Relaxed structures from a DFT study of Be on Ga's site at the Sb core of the 90° Shockley partial in GaSb (F-43m)

They can include metastable forms and reference structures, such as a clean host or a free molecule. Learned potentials proposed many of the starting structures, and made any amorphous part.

The defect in the dipole's cell (BeGa287Sb288), relaxed in r2SCAN:
576
Lattice="21.2393 -21.3152 0.0118 23.7565 21.3152 -0.032 0 0 17.3492" pbc="T T T"
Sb 22.116 -18.207 0.011
Ga 24.593 -17.309 0.01
Sb 24.485 -14.652 0.007
Sb 16.97 -14.639 0.009
Ga 19.479 -13.75 0.012
Ga 26.953 -13.717 0.001
Sb 11.881 -11.098 0.019
Sb 19.443 -11.087 0.008
Sb 26.92 -11.076 0
Ga 21.952 -10.206 0.005
Sb 29.431 -7.562 -0.005
Sb 21.986 -7.544 0.007
Ga 24.494 -6.655 0.002
Ga 31.924 -6.695 0.011
Ga 9.305 -6.62 0.016
Ga 16.984 -6.646 0
Sb 9.214 -3.953 0.017
Sb 24.623 -3.994 0.001
Sb 31.969 -4.046 0.015
Ga 4.145 -3.103 0.017
Ga 19.659 -3.107 0.001
Sb 20.015 -0.458 0.001
Ga 1.223 0.448 0.03
Sb 22.859 3.104 -0.003
Sb 38.344 3.058 0.001
Sb 15.521 3.234 -0.001
Ga 25.385 4.009 -0.005
Ga 40.838 4.014 -0.013
Ga 17.999 4.058 0
Sb 33.1 6.597 0.02
Sb 18.067 6.692 0.005
Sb 25.503 6.667 -0.002
Ga 28.026 7.546 0.001
Ga 35.627 7.52 -0.008
Ga 20.553 7.566 -0.002
Sb 13.122 10.186 -0.018
Sb 20.573 10.213 0.002
Sb 28.065 10.211 -0.002
Ga 15.603 11.065 0.02
Ga 23.06 11.109 -0.007
Ga 30.582 11.097 0.011
Sb 23.02 13.765 -0.011
Sb 30.556 13.769 -0.005
Ga 18.044 14.575 -0.015
Ga 25.513 14.655 -0.013
Sb 25.404 17.315 -0.02
Ga 20.377 18.177 -0.025
Ga 34.488 -3.286 0.139
Sb 3.767 -0.447 0.096
Ga 8.598 0.433 0.078
Ga 33.08 3.899 0.059
Sb 15.567 13.702 0.052
Ga 14.952 0.673 0.337
Sb 34.979 -0.696 0.67
Ga 12.661 0.662 1.337
Sb 37.615 -0.662 1.909
Sb 13.231 -3.859 2.003
Sb 11.879 3.153 2.023
Sb 30.627 -11.098 2.145
Ga 13.174 -6.549 2.094
Ga 15.861 -3.045 2.142
Sb 31.107 -0.502 2.119
Ga 26.289 0.456 2.09
Ga 42.504 0.467 2.136
Ga 7.031 4.056 2.12
Ga 14.291 4.147 2.132
Ga 9.418 7.591 2.099
Sb 21.637 17.289 2.143
Ga 24.109 18.191 2.144
Sb 18.382 -18.195 2.176
Ga 20.872 -17.295 2.181
Sb 20.748 -14.642 2.176
Sb 28.188 -14.621 2.152
Ga 15.654 -13.796 2.178
Ga 23.241 -13.756 2.173
Sb 15.65 -11.106 2.17
Sb 23.2 -11.1 2.17
Ga 33.127 -10.283 2.161
Ga 10.623 -10.164 2.192
Ga 18.174 -10.208 2.179
Ga 25.69 -10.203 2.171
Sb 33.112 -7.659 2.165
Sb 25.717 -7.551 2.17
Sb 10.636 -7.465 2.179
Sb 18.213 -7.534 2.186
Ga 20.741 -6.658 2.177
Ga 28.213 -6.674 2.162
Sb 5.453 -3.968 2.194
Sb 20.872 -3.993 2.183
Sb 28.307 -4.018 2.166
Ga 37.996 -3.277 2.164
Ga 30.805 -3.162 2.188
Ga 23.402 -3.095 2.166
Ga 7.963 -3.022 2.229
Sb 16.414 -0.428 2.243
Sb 23.736 -0.444 2.15
Ga 18.907 0.449 2.202
Ga 5.079 0.457 2.247
Sb 4.593 3.102 2.168
Sb 19.152 3.106 2.173
Sb 26.642 3.104 2.152
Ga 36.93 3.855 2.164
Ga 21.65 4 2.169
Ga 29.215 3.961 2.157
Sb 29.299 6.639 2.16
Sb 36.883 6.566 2.154
Sb 21.765 6.657 2.168
Sb 14.351 6.758 2.17
Ga 31.844 7.5 2.202
Ga 16.846 7.568 2.173
Ga 24.264 7.561 2.166
Sb 16.848 10.202 2.185
Sb 24.304 10.222 2.166
Sb 31.87 10.198 2.176
Ga 19.328 11.088 2.171
Ga 26.81 11.114 2.164
Sb 19.284 13.734 2.168
Sb 26.786 13.779 2.16
Ga 21.758 14.636 2.159
Ga 29.295 14.681 2.166
Sb 23.769 20.852 2.156
Ga 35.589 -6.811 2.275
Sb 34.288 3 2.287
Sb 35.55 -4.182 2.362
Sb 7.67 -0.358 2.413
Ga 33.56 0.426 2.601
Sb 12.671 -0.377 3.87
Ga 12.078 -2.974 4.225
Sb 41.219 -0.467 4.243
Ga 29.88 0.442 4.24
Ga 38.64 0.444 4.194
Ga 10.675 4.106 4.222
Sb 22.123 -18.204 4.348
Ga 24.601 -17.304 4.35
Sb 16.967 -14.653 4.342
Sb 24.478 -14.655 4.342
Ga 19.478 -13.762 4.343
Ga 26.958 -13.766 4.336
Sb 19.445 -11.1 4.341
Sb 26.906 -11.12 4.336
Ga 29.389 -10.251 4.321
Ga 14.393 -10.159 4.329
Ga 21.954 -10.215 4.339
Sb 21.99 -7.555 4.339
Sb 29.383 -7.619 4.332
Sb 14.412 -7.464 4.302
Ga 31.886 -6.851 4.338
Ga 24.493 -6.657 4.336
Sb 31.882 -4.234 4.338
Sb 24.613 -4.001 4.333
Ga 4.109 -3.118 4.349
Ga 19.628 -3.085 4.349
Ga 27.119 -3.109 4.331
Sb 27.389 -0.454 4.304
Ga 1.243 0.457 4.326
Sb 15.44 3.103 4.277
Sb 22.874 3.104 4.334
Sb 38.314 3.091 4.318
Sb 8.204 3.226 4.322
Ga 17.926 3.99 4.334
Ga 25.402 4.003 4.324
Ga 40.836 4.001 4.306
Sb 18.034 6.646 4.342
Sb 10.655 6.735 4.253
Sb 25.519 6.669 4.328
Ga 20.526 7.533 4.334
Ga 35.629 7.506 4.334
Ga 13.129 7.601 4.337
Ga 28.043 7.558 4.326
Sb 13.116 10.224 4.343
Sb 20.558 10.186 4.334
Sb 28.09 10.233 4.327
Ga 23.045 11.093 4.334
Ga 30.613 11.141 4.336
Sb 23.007 13.751 4.33
Sb 30.621 13.832 4.327
Ga 18.049 14.595 4.348
Ga 25.499 14.641 4.325
Sb 25.377 17.298 4.317
Ga 20.4 18.195 4.313
Sb 11.882 -11.108 4.353
Ga 16.959 -6.607 4.352
Ga 9.388 -6.5 4.356
Sb 39.207 -4.073 4.362
Sb 17.052 -3.934 4.362
Sb 9.412 -3.788 4.358
Sb 3.753 -0.458 4.35
Sb 19.995 -0.437 4.422
Ga 15.157 0.431 4.391
Ga 22.547 0.452 4.359
Sb 30.439 3.06 4.357
Sb 33.093 6.589 4.403
Ga 15.619 11.036 4.368
Sb 15.597 13.662 4.41
Ga 34.295 -3.296 4.546
Ga 33.062 3.891 4.463
Ga 8.787 0.659 4.684
Sb 33.805 -0.699 5.066
Ga 11.071 0.649 5.691
Sb 31.154 -0.674 6.263
Sb 37.661 -0.51 6.431
Ga 42.484 0.453 6.417
Sb 11.823 3.139 6.371
Ga 9.428 7.577 6.442
Sb 18.355 -18.206 6.512
Ga 20.853 -17.309 6.516
Sb 20.736 -14.651 6.516
Sb 28.186 -14.612 6.521
Ga 23.232 -13.768 6.514
Ga 15.701 -13.745 6.51
Sb 15.673 -11.073 6.494
Sb 23.189 -11.11 6.512
Sb 30.631 -11.102 6.489
Ga 10.624 -10.169 6.522
Ga 18.194 -10.197 6.508
Ga 25.679 -10.219 6.503
Ga 33.118 -10.247 6.524
Sb 25.699 -7.569 6.507
Sb 33.108 -7.622 6.539
Sb 10.635 -7.472 6.521
Sb 18.231 -7.533 6.502
Ga 20.755 -6.657 6.506
Ga 28.194 -6.711 6.505
Ga 13.17 -6.553 6.492
Sb 28.259 -4.067 6.508
Sb 5.426 -4.002 6.508
Sb 20.886 -3.998 6.503
Sb 13.219 -3.86 6.479
Ga 30.752 -3.277 6.493
Ga 37.954 -3.178 6.515
Ga 23.415 -3.101 6.508
Ga 7.924 -3.049 6.505
Sb 23.759 -0.452 6.517
Ga 26.269 0.473 6.498
Sb 4.593 3.116 6.508
Sb 19.128 3.095 6.506
Sb 26.624 3.118 6.505
Ga 14.308 4.006 6.463
Ga 21.641 3.987 6.498
Ga 29.176 4 6.499
Ga 37.036 3.983 6.526
Ga 7.043 4.068 6.518
Sb 21.759 6.649 6.502
Sb 14.33 6.656 6.486
Sb 29.284 6.666 6.505
Sb 36.949 6.654 6.501
Ga 16.816 7.533 6.513
Ga 24.263 7.545 6.496
Ga 31.822 7.539 6.542
Sb 16.837 10.175 6.54
Sb 24.301 10.207 6.498
Sb 31.861 10.223 6.514
Ga 19.323 11.059 6.504
Ga 26.807 11.095 6.496
Sb 19.292 13.705 6.503
Sb 26.775 13.759 6.491
Ga 21.757 14.642 6.497
Ga 29.281 14.652 6.489
Sb 21.642 17.301 6.492
Ga 24.117 18.203 6.487
Sb 23.794 20.867 6.462
Ga 35.597 -6.799 6.588
Ga 15.814 -3.006 6.553
Sb 7.335 -0.433 6.612
Ga 4.854 0.453 6.555
Ga 18.681 0.452 6.581
Sb 34.519 3.054 6.635
Sb 35.556 -4.171 6.67
Sb 16.077 -0.346 6.736
Ga 35.234 0.478 6.958
Sb 11.068 -0.41 8.203
Sb 14.445 -7.514 8.638
Ga 11.716 -3.004 8.551
Sb 27.563 -0.458 8.6
Sb 41.379 -0.469 8.624
Ga 30.155 0.439 8.557
Ga 38.894 0.429 8.554
Sb 30.479 3.085 8.639
Ga 10.69 4.088 8.558
Sb 10.647 6.716 8.61
Ga 13.133 7.56 8.65
Sb 22.116 -18.207 8.686
Ga 24.594 -17.308 8.685
Sb 24.486 -14.651 8.682
Sb 16.97 -14.639 8.684
Ga 19.479 -13.75 8.687
Ga 26.953 -13.716 8.676
Sb 11.881 -11.097 8.695
Sb 19.443 -11.087 8.684
Sb 26.92 -11.075 8.675
Ga 14.404 -10.194 8.667
Ga 21.953 -10.205 8.681
Ga 29.413 -10.204 8.657
Sb 29.431 -7.56 8.674
Sb 21.986 -7.544 8.682
Ga 24.495 -6.655 8.679
Ga 31.924 -6.694 8.705
Ga 9.305 -6.62 8.69
Ga 16.984 -6.645 8.674
Sb 39.182 -4.102 8.672
Sb 9.214 -3.954 8.691
Sb 17.107 -3.983 8.668
Sb 24.625 -3.994 8.682
Sb 31.971 -4.044 8.709
Ga 4.145 -3.103 8.691
Ga 19.659 -3.107 8.675
Ga 27.142 -3.101 8.684
Sb 20.015 -0.458 8.676
Ga 1.224 0.449 8.706
Ga 22.53 0.456 8.661
Sb 8.268 3.111 8.657
Sb 22.859 3.104 8.672
Sb 38.344 3.058 8.681
Sb 15.521 3.234 8.674
Ga 25.385 4.008 8.672
Ga 40.838 4.014 8.664
Ga 17.999 4.058 8.675
Sb 33.1 6.597 8.699
Sb 18.067 6.691 8.681
Sb 25.503 6.667 8.673
Ga 28.026 7.546 8.676
Ga 35.627 7.521 8.669
Ga 20.553 7.566 8.672
Sb 13.123 10.187 8.663
Sb 20.573 10.213 8.677
Sb 28.064 10.211 8.672
Ga 15.604 11.066 8.708
Ga 23.06 11.108 8.667
Ga 30.582 11.097 8.685
Sb 23.02 13.765 8.665
Sb 30.556 13.769 8.669
Ga 18.043 14.575 8.662
Ga 25.513 14.655 8.662
Sb 25.404 17.314 8.655
Ga 20.38 18.177 8.664
Sb 3.767 -0.447 8.771
Ga 8.597 0.433 8.752
Ga 33.081 3.899 8.752
Sb 15.567 13.702 8.764
Ga 34.485 -3.291 8.923
Ga 14.952 0.674 9.011
Sb 34.978 -0.689 9.38
Ga 12.661 0.662 10.011
Sb 37.622 -0.678 10.587
Sb 13.23 -3.859 10.677
Sb 11.879 3.154 10.698
Sb 28.189 -14.618 10.827
Ga 23.242 -13.755 10.848
Sb 15.65 -11.107 10.845
Sb 23.201 -11.099 10.846
Sb 30.63 -11.091 10.822
Ga 33.129 -10.268 10.837
Ga 25.691 -10.201 10.847
Sb 25.718 -7.55 10.846
Ga 28.213 -6.67 10.842
Ga 13.174 -6.549 10.769
Ga 23.399 -3.095 10.844
Ga 15.86 -3.045 10.816
Sb 31.128 -0.515 10.801
Sb 23.737 -0.444 10.827
Ga 26.292 0.455 10.773
Ga 42.504 0.467 10.814
Sb 4.594 3.103 10.843
Sb 19.152 3.105 10.847
Sb 26.643 3.104 10.828
Ga 36.924 3.853 10.845
Ga 21.649 4.001 10.844
Ga 29.215 3.963 10.838
Ga 7.032 4.058 10.794
Ga 14.291 4.148 10.807
Sb 29.298 6.64 10.837
Sb 36.883 6.565 10.83
Sb 21.765 6.657 10.842
Sb 14.351 6.758 10.845
Ga 9.419 7.596 10.774
Ga 24.264 7.561 10.841
Sb 24.304 10.222 10.84
Ga 19.328 11.09 10.846
Ga 26.81 11.115 10.839
Sb 19.282 13.736 10.847
Sb 26.786 13.779 10.834
Ga 21.757 14.634 10.835
Ga 29.295 14.681 10.84
Sb 21.643 17.289 10.826
Ga 24.114 18.192 10.821
Sb 23.769 20.852 10.831
Sb 18.383 -18.195 10.852
Ga 20.873 -17.295 10.856
Sb 20.749 -14.641 10.851
Ga 15.653 -13.796 10.854
Ga 10.623 -10.163 10.867
Ga 18.174 -10.208 10.854
Sb 33.117 -7.645 10.857
Sb 10.635 -7.464 10.854
Sb 18.213 -7.534 10.86
Ga 20.741 -6.657 10.852
Sb 5.453 -3.967 10.868
Sb 20.87 -3.993 10.858
Sb 28.331 -4.017 10.851
Ga 37.93 -3.308 10.856
Ga 30.839 -3.181 10.921
Ga 7.963 -3.022 10.903
Sb 16.414 -0.428 10.917
Ga 18.907 0.448 10.877
Ga 5.079 0.458 10.922
Ga 31.843 7.504 10.878
Ga 16.847 7.566 10.85
Sb 16.85 10.199 10.867
Sb 31.869 10.2 10.851
Ga 35.577 -6.736 10.963
Sb 34.29 2.985 10.972
Sb 7.67 -0.358 11.087
Sb 35.468 -4.12 11.199
Ga 33.576 0.406 11.349
Sb 12.671 -0.377 12.544
Ga 12.078 -2.974 12.9
Sb 41.216 -0.468 12.917
Ga 29.898 0.433 12.919
Ga 38.634 0.438 12.869
Ga 10.675 4.108 12.897
Sb 10.655 6.737 12.928
Sb 22.125 -18.203 13.023
Ga 24.602 -17.302 13.024
Sb 16.966 -14.654 13.016
Sb 24.481 -14.652 13.017
Ga 19.477 -13.762 13.017
Ga 26.96 -13.76 13.011
Sb 11.882 -11.107 13.028
Sb 19.445 -11.1 13.016
Sb 26.914 -11.113 13.01
Ga 14.393 -10.159 13.003
Ga 21.954 -10.215 13.014
Ga 29.397 -10.233 12.996
Sb 21.99 -7.555 13.013
Sb 29.397 -7.601 13.007
Sb 14.412 -7.464 12.977
Ga 31.886 -6.78 13.014
Ga 24.493 -6.657 13.011
Ga 16.958 -6.608 13.026
Ga 9.388 -6.499 13.031
Sb 32.051 -4.176 13.028
Sb 39.199 -4.069 13.037
Sb 24.616 -4 13.007
Sb 17.05 -3.934 13.036
Sb 9.412 -3.788 13.032
Ga 4.112 -3.118 13.024
Ga 19.625 -3.085 13.023
Ga 27.124 -3.113 13.006
Sb 3.754 -0.457 13.025
Sb 27.402 -0.457 12.98
Ga 1.244 0.458 13.001
Ga 22.546 0.453 13.033
Sb 15.44 3.103 12.952
Sb 22.874 3.105 13.008
Sb 30.442 3.056 13.032
Sb 38.314 3.087 12.993
Sb 8.205 3.227 12.997
Ga 17.926 3.987 13.009
Ga 25.401 4.004 12.999
Ga 40.834 4 12.98
Sb 18.036 6.642 13.017
Sb 25.519 6.67 13.002
Ga 20.526 7.534 13.009
Ga 35.628 7.506 13.009
Ga 13.129 7.605 13.012
Ga 28.042 7.56 13.001
Sb 13.116 10.227 13.017
Sb 20.559 10.186 13.009
Sb 28.089 10.235 13.001
Ga 15.615 11.05 13.042
Ga 23.045 11.093 13.009
Ga 30.612 11.143 13.01
Sb 23.008 13.75 13.004
Sb 30.621 13.833 13.002
Ga 18.038 14.6 13.023
Ga 25.499 14.641 13
Sb 25.381 17.298 12.992
Ga 20.392 18.193 12.988
Sb 19.994 -0.437 13.097
Ga 15.156 0.431 13.066
Ga 33.062 3.893 13.138
Sb 33.092 6.591 13.077
Sb 15.583 13.674 13.083
Be 34.276 -3.286 13.229
Ga 8.787 0.659 13.358
Sb 33.833 -0.861 13.727
Ga 11.071 0.65 14.365
Sb 31.181 -0.689 14.932
Sb 11.823 3.139 15.045
Ga 30.77 -3.293 15.125
Sb 37.656 -0.517 15.105
Ga 42.482 0.451 15.089
Ga 14.308 4.007 15.137
Ga 9.428 7.58 15.116
Sb 23.793 20.868 15.136
Sb 18.355 -18.207 15.186
Ga 20.852 -17.309 15.19
Sb 20.736 -14.652 15.191
Sb 28.187 -14.61 15.195
Ga 23.232 -13.768 15.188
Ga 15.698 -13.747 15.184
Sb 15.672 -11.075 15.168
Sb 23.189 -11.111 15.186
Sb 30.632 -11.098 15.161
Ga 10.624 -10.169 15.196
Ga 18.193 -10.198 15.182
Ga 25.679 -10.219 15.176
Ga 33.118 -10.237 15.197
Sb 25.698 -7.571 15.181
Sb 33.113 -7.615 15.197
Sb 10.635 -7.471 15.196
Sb 18.23 -7.534 15.177
Ga 20.754 -6.657 15.18
Ga 28.191 -6.71 15.175
Ga 35.587 -6.733 15.249
Ga 13.17 -6.553 15.166
Sb 28.273 -4.07 15.175
Sb 35.464 -4.111 15.186
Sb 5.427 -4.001 15.183
Sb 20.883 -3.998 15.176
Sb 13.219 -3.86 15.154
Ga 37.895 -3.196 15.174
Ga 23.412 -3.101 15.178
Ga 7.925 -3.049 15.18
Ga 15.813 -3.006 15.228
Sb 23.76 -0.453 15.19
Ga 4.854 0.454 15.23
Ga 26.272 0.473 15.168
Sb 4.594 3.116 15.183
Sb 19.128 3.094 15.182
Sb 26.624 3.118 15.178
Ga 21.64 3.987 15.172
Ga 29.177 4 15.169
Ga 37.027 3.976 15.197
Ga 7.043 4.07 15.193
Sb 21.759 6.649 15.177
Sb 36.946 6.648 15.175
Sb 14.33 6.656 15.159
Sb 29.284 6.666 15.179
Ga 16.816 7.532 15.185
Ga 24.263 7.546 15.171
Ga 31.821 7.542 15.214
Sb 16.838 10.174 15.206
Sb 24.301 10.207 15.174
Sb 31.861 10.225 15.189
Ga 19.323 11.061 15.178
Ga 26.807 11.096 15.171
Sb 19.29 13.706 15.173
Sb 26.775 13.759 15.166
Ga 21.755 14.641 15.17
Ga 29.281 14.653 15.165
Sb 21.646 17.301 15.16
Ga 24.12 18.204 15.161
Sb 7.335 -0.432 15.286
Ga 18.68 0.452 15.256
Sb 34.514 3.035 15.298
Sb 16.076 -0.346 15.411
Ga 35.203 0.446 15.566
Sb 11.068 -0.41 16.878
Ga 11.716 -3.004 17.226
Ga 30.159 0.435 17.2
Ga 38.892 0.43 17.217
Ga 10.69 4.088 17.232
Ga 14.404 -10.194 17.341
Ga 29.412 -10.205 17.33
Sb 14.445 -7.515 17.313
Sb 39.178 -4.102 17.313
Sb 17.107 -3.983 17.343
Ga 27.139 -3.1 17.338
Sb 27.565 -0.458 17.27
Sb 41.377 -0.47 17.297
Ga 22.53 0.456 17.333
Sb 8.268 3.111 17.332
Sb 30.479 3.083 17.308
Sb 10.647 6.716 17.283
Ga 13.133 7.56 17.324
